compound & space group & system & theory & Fe-57 chemical isomer shift [mm/s] \\
\hline
WFe2 & P63/mmc & element: Fe & r²SCAN, calibrated & -0.18 \\